Simulation summary

Calculations on HF on the bare surface of amorphous Al2O3 (molecular adsorption, coverage 0.90 nm⁻²) with ωB97M-V//r2SCAN+rVV10 (remark: not checked against measurements; one small patch, and a learned potential made the glass; at best metastable, as a reacted form is lower in r2SCAN+rVV10) yield an adsorption energy (negative if bound) of -0.92 eV.
With HISS + one-dimensional multiphonon theory with HSE06 coupling, we obtain for Hf-site W in monoclinic hafnium oxide (spin-polarized, total moment 1 μB at charge state +1 and 2 μB at charge state 0) (remark: other routes probably dominate; such values missed their lab check badly, and real capture can be far faster) a direct multiphonon capture cross-section at 300 K (electron capture at charge +1) of 7.5e-20 cm².
With r2SCAN on r2SCAN+rVV10 geometries, we obtain for reacted Si2H6 (split into SiH3 (on Si) and H4OSi (with OH from the slab, with no bond to the surface)) on Si(100)-(2×1) with every dimer capped by one OH and one H, the OH groups aligned on one side of the row (areal coverage of 0.85 per square nanometer) (remark: other products may be lower) a shift of the vacuum level by the adsorbate (relative to the adsorbate-free surface) of 0.14 eV.
Calculations on HF* → F* + H* on F-precovered Mo(110) (10.7 F atoms/nm²) (surface cell area 1.12 nm²) with optB88-vdW//rev-vdW-DF2 (remark: the same calculation in rev-vdW-DF2 missed its lab check on clean surfaces' barriers; the layer has a lower arrangement that the search missed; the layer rearranges into a higher form than its reference, and a lower one may exist; any barrier to entering the layer is left out) yield an energy of the transition state relative to the gas-phase reactant of -0.02 eV.
With RPBE//rev-vdW-DF2, we obtain for the reaction cyclo[C(CH2CH3)CH2CH2CHCH]* → EtCpH* + H* on Si-terminated CoSi2(111) (EtCpH: 1-ethylcyclopentadiene) an activation barrier from the adsorbed reactant of 1.08 eV.
Calculations on an O atom (in CH3O3S; bonded to S; accepting an H bond from O) of the adsorbed product of the step OH* + MeSO3H → O3SMe* + H2O on hydroxyl-covered hexagonal La2O3(0001) bearing 10.0 OH groups per square nanometer (areal coverage of 0.83 per square nanometer) with r2SCAN ΔSCF on r2SCAN+rVV10 geometries (remark: its lab check passed, but had no case like this; one of several forms of this termination; the surface is metastable, as it has a lower form; the substrate's O line converged slowly; the product may have lower forms) yield an initial-state part of the O 1s shift (relative to the substrate's own line) of 2.29 eV.
Calculations on an ordered monolayer of the phosphonic acid C2H7O3P (R-PO(OH)2 → RPO3H* + ½ H2, R = ethyl) on bare Cu(111) with r2SCAN+rVV10 on rev-vdW-DF2 geometries (remark: this kind of calculation missed its lab check) yield a packing density with the lowest energy per molecule (out of 3.64, 4.55 and 5.21) of 4.55 molecules/nm².
Calculations on an O atom (neighbours Ga at 1.88 Å (which has 4 O), Zn at 2.06 Å (6 O), Ga at 2.15 Å (5 O), In at 2.18 Å (5 O)) in InGaZnO4 in the amorphous phase (pristine, quenched model 7, 1 eV broadening, energies calibrated against the measured ZnO peak) with LAK with a full core hole on r2SCAN geometries (remark: not checked against measurements; a learned potential made the glass) yield a peak cross-section of the O K-edge absorption (1st of 3 peaks) of 0.98 Mb, a peak cross-section of the O K-edge absorption (2nd of 3 peaks) of 0.70 Mb and a peak cross-section of the O K-edge absorption (3rd of 3 peaks) of 0.65 Mb.
With r2SCAN+rVV10, we obtain for a single Ir adatom on uncoated AlN(10-10) (remark: this method missed its lab check on barriers; assumes that the spin changes freely along the path) a hopping diffusion barrier in the easiest direction of 0.349 eV and a hopping diffusion barrier in the second easiest direction of 1.406 eV.
With transition-state theory on optB88-vdW//r2SCAN+rVV10, we obtain for dicarbonyl(methylcyclopentadienyl)(nitrosyl)molybdenum adsorbed on a full inhibitor layer of acetylacetone (enol) (bound by Hacac + NH2* → C5H7O2* + NH3; 3.4 per nm²) on amorphous Si3N4 with 4.3 NH2 and 4.3 NH per nm² (1.16 nm² cell) (remark: not checked against measurements; one patch of a glass that a learned potential made; the slab has a lower form; with estimated vibrations) a Arrhenius activation energy of molecular desorption (250 °C) of 0.71 eV, a log10 of the rate constant of molecular desorption in s⁻¹ (150 °C) of 9.5, a log10 of the rate constant of molecular desorption in s⁻¹ (250 °C) of 11.1 and a log10 of the rate constant of molecular desorption in s⁻¹ (350 °C) of 12.2.
With optB88-vdW//rev-vdW-DF2, we obtain for the net ALD reaction TaCl5(g) + 9/2 SiH3CH3(g) → TaSi2(s) + 9/2 CH3(g) + 27/4 H2(g) + 5/2 SiCl2(g) (remark: this method missed its lab check, putting depositions too far uphill) an electronic reaction energy of 12.06 eV, a reaction free energy with each gas at 1 bar (200 °C) of 6.11 eV, a reaction free energy with each gas at 1 bar (300 °C) of 5.05 eV and a reaction free energy with each gas at 1 bar (400 °C) of 3.97 eV.
Calculations on tetragonal Ni4YAs2 (space group P4_2/mnm) (r2SCAN-relaxed structure) with LAK + Boltzmann transport with a constant mean free path (remark: the same calculation in r2SCAN missed its lab check) yield an apparent carrier density from the size of the mean Hall coefficient at 295 K of 16.4 ×10²² cm⁻³ and a Hall mobility at 295 K per nm of mean free path of 0.227 cm²/(V s).
Calculations on vapor-phase NH3 addition to MoO2Cl2 producing MoO(NH2)(OH)Cl2 with ωB97X-D3(BJ) yield an activation entropy at 298 K and 1 bar (from separated reactants, singlet path) of -150.9 J/(mol K) and a zero-point contribution to the activation enthalpy (from separated reactants, singlet path) of -1.2 kJ/mol.
With ωB97X-D3(BJ), we obtain for gaseous GaMe2(OH2) (name: aquadimethylgallium) a Ga-C distance (center to ligand) of 1.999 Å, a Ga-O distance of 2.413 Å, a C-Ga-C angle of 119 degrees, a smallest C-Ga-O angle of 92 degrees and a largest C-Ga-O angle of 95 degrees.
With LC-ωPBE-D3(BJ)/SMD//B3LYP-D4, we obtain for the aqueous hydrolysis of the germanium model compound Ge(OH)3-GeH3 at the Ge-Ge bond (associative route in pure H₂O, 3 explicit waters in addition to the reactants) (remark: this method missed its lab check; ωB97M-V's barriers for Ge and SiGe are far above those from measured etch rates) a Gibbs energy barrier at 25 °C (largest rise from the reactants or any minimum reached first) of 169.7 kJ/mol and a log10 of the Eyring rate per bond in s⁻¹ (25 °C, in pure water) of -16.9.
Calculations on zinc-blende-type GaN alloyed with Mg and Si at cation fractions of 16.7% and 16.7%, respectively (fully relaxed, single Ga32Mg8Si8N48 SQS) with r²SCAN (remark: not checked against measurements) yield a lattice constant a of 4.470 Å.